Calculated properties

At the HSE level, RbTlOsCl6 (C2) shows a theoretical electronic band gap of 1.6 eV.

According to r²SCAN, BaPd3Sn (Imma) has a theoretical electronic band gap of 0.0 eV.

According to HSE, K3AgMn2Br8 (P-3m1) has a theoretical electronic band gap of 3.7 eV.

According to r²SCAN, Ho4Ni2InGe4 (C2/m) (remark: 4f levels left out) has a theoretical electronic band gap of 0.0 eV.

According to HSE, BaYFe2O5 (Pmma) has a theoretical electronic band gap of 1.9 eV.

At the r2SCAN+rVV10 level, Cs3Li2NpBr9 (P-3m1) shows a theoretical electronic band gap of 1.4 eV.

At the r²SCAN level, Fe2Ni3Ir (P21/m) shows a theoretical electronic band gap of 0.0 eV.

At the HSE level, Sr2MnNpS6 (P21/c) shows a theoretical electronic band gap of 0.2 eV.